Computed values

r²SCAN predicts that Ba2MgBi2 (Cmc21) (-0.8% uniaxial strain along [010]) has a volume of 40 Å³ per atom.